Simulation summary

InGaZnO4 (amorphous, low density, 5.53 g/cm³), Zn atom (neighbours O at 1.92, 1.92, 1.92 and 2.27 Å; nearest metal Ga at 3.09 Å; 2.8 Å from the defect) at interstitial H (charge +1; as a hydroxyl; nearest metals In at 2.6 Å, In at 2.6 Å, Zn at 2.8 Å, Ga at 3.0 Å and Ga at 3.0 Å) by HSE06 on r2SCAN geometries (remark: such values missed their lab check; a learned potential made the glass) -> quadrupole coupling C_Q of ⁶⁷Zn 33.1 MHz, field-gradient asymmetry η 0.19
wurtzite ZnO (P63mc), Ru on Zn's site, charge +3, spin 1/2, about Cs symmetry, nucleus: Ru with 5 O at 1.77 to 2.08 Å, part of the defect and with the most spin by r2SCAN on HSE06 geometries (remark: not checked against measurements) -> quadrupole coupling eQVzz/h of ¹⁰¹Ru -253 MHz
R3m InGaZnO4 with 11.1% of the Zn atoms replaced by Si (1.4×10²¹ cm⁻³), crystalline, Ga and Zn in distinct layers, ordered neutral dopants, lattice constants fixed at pristine r2SCAN values, SOC neglected by r2SCAN (remark: not checked against measurements) -> shift of the valence band edge on doping (aligned at the host's cores) -0.147 eV, spectral weight kept by the valence band edge 63 %, share of the valence band edge on Si 0.1 %, shift of the conduction band edge on doping (aligned at the host's cores) -0.125 eV, spectral weight kept by the conduction band edge 98 %, share of the conduction band edge on Si 0.7 %
aqueous cleavage of the Ti-N bond of Ti(NH2)3-NHTi(NH2)3 (a cluster model of a nitrogen-rich nitride of Ti) by H3PO4, 3 additional explicit waters, etchant concentration 1 mol/L, via initial coordination of the entering group to the metal by ωB97M-V/C-PCM//B3LYP-D4 (remark: this method missed its lab check; rough, as its top isn't a saddle; the metal has fewer neighbors than in many solids, so may react far more easily than its film; the metal may hold too few waters; ωB97M-V's barriers on metals are below measured ones; forms with a further bridge, which can be much lower, were left out) -> Gibbs energy barrier at 25 °C (largest rise from the reactants or any minimum reached first) 58.3 kJ/mol, log10 of the Eyring rate per bond in s⁻¹ (25 °C, 1 mol/L of etchant) 2.6
surface reaction SiHBr(ads) → SiH(ads) + Br(ads) on C49-TiSi2(021) with Si termination (lattice parameters a < c < b) by rev-vdW-DF2 -> Si-Br distance in the transition state (breaking bond) 2.67 Å, magnitude of the transition state's imaginary frequency (rigid slab) 54 cm-1, net Bader charge on the adsorbate in the transition state -0.37 e, zero-point correction to the forward barrier -0.03 eV
reaction CH3C(CH2)N* + O* → CH3C(CH)N* + OH* on the Ni(111) surface by r2SCAN+rVV10//rev-vdW-DF2 (remark: the same calculation in rev-vdW-DF2 missed its lab check) -> activation barrier from the separately adsorbed reactants 1.01 eV
substitutional fluorine impurity (F_O) in amorphous In-Ga-Zn-O of composition In:Ga:Zn = 1:3:2, O site originally coordinated by Ga (1.87 Å) and two In (2.07, 2.07 Å), E_F at the CBM, referenced to ½F2 and ½O2 by HSE06 (remark: a learned potential made the glass; not checked against measurements; one site in one model; the ion has left its site, so it's more like an interstitial near a neutral vacancy) -> formation energy (charge -1) 0.02 eV
HCOOH on clean α-Al2O3(0001), undissociated, 0.73 molecules/nm² by r2SCAN+rVV10 (remark: at best metastable, as a reacted form is lower in r2SCAN+rVV10) -> net Bader charge on the adsorbate 0.00 e, vacuum level shift on adsorption -0.75 eV
interstitial H atom in the vicinity of the a-Al2O3/a-SiO2 interface, d = 0.3 Å from interface 2 into a-SiO2, bonding: 1 O (q = +1), 1 Al (q = -1) by r2SCAN (remark: one site in one model; the same calculation in HSE06 missed its lab check) -> transition level above valence band of amorphous Al2O3 (+1/-1) 3.03 eV
a-In–Ga–Zn–O with cation ratio In:Ga:Zn = 2:1:1, O atom (bonded to 2 In, 1 Ga and 1 Zn; 3.19 Å from the defect) at an O vacancy (charge +2; the missing O was bonded to 2 In and 2 Zn; nearest metals Zn at 2.2 Å, Zn at 2.4 Å, In at 2.5 Å, In at 2.7 Å and Ga at 2.9 Å) by r2SCAN (remark: not checked against measurements; a learned potential made the glass; includes a lasting rearrangement of the glass; without the cell's charged background, about 0.2 eV higher per unit of positive charge; with the core hole its sign may differ) -> initial-state O 1s binding-energy shift (relative to its element's mean in the defect-free film) 0.37 eV, initial-state O 1s binding-energy shift (relative to the same atom without the defect) 0.22 eV
gas-phase reaction Ge(OMe)4 + H2S → Ge(OMe)3(SH) + MeOH by PBE0-D3(BJ) -> magnitude of the transition state's imaginary frequency 835 cm-1, S-H distance in the transition state (breaking bond) 1.606 Å, Ge-O distance in the transition state (breaking bond) 1.895 Å, O-H distance in the transition state (forming bond) 1.223 Å, Ge-S distance in the transition state (forming bond) 2.697 Å
the reaction Ru(acac)3(g) + 3 CH3OH(g) → Ru(s) + 15/2 CH3CHO(g) + 3/2 CH2CO(g), acac: acetylacetonate by ωB97M(2) with measured sublimation enthalpies (remark: the same calculation in ωB97M-V missed its lab check) -> reaction enthalpy at 298 K 3.67 eV